First-principles data

4H-SiC, complex formed by substitutional P on the Si site and substitutional Mg on the Si site, 4H, q = -1, C1 defect symmetry; HSE06 at r2SCAN's lattice; shortest P–C bond length at the defect 1.736 Å